Compound  Space group  Case  Theory  Remark  Ionization energy [eV]
BrTe2ThTl  P2_1/m, no. 11  (001)-oriented surface, 9.1 Å slab  r2SCAN+SOC  -  5.95
CdSSe2Zn2  I-4m2, no. 119  (100)-oriented surface, 8.0 Å slab  DFT (LDA)  -  5.79
germanium(II) iodide  P-3m1, no. 164  sheet, layer count 1  DFT-HSE06  -  6.34
CaLa2O6Zr  P2_1/c, no. 14  (010)-oriented surface, 6.0 Å slab  DFT-r2SCAN  -  5.28
ordered AuBr0.5I0.5  -  chlorine replacing iodine (ClI) in a sheet, sublattice concentration 1/9  DFT-PBEsol  doubtful  4.78
O2SrTl2  R-3m, no. 166  sheet, 2 layers thick  rVV10  -  5.08
BeP2  P21/c  (100) surface, 7.9 Å film  TASK  -  5.19
CuPbF6  R-3  (11-20) surface, 10.8 Å film  DFT-PBEsol  -  8.21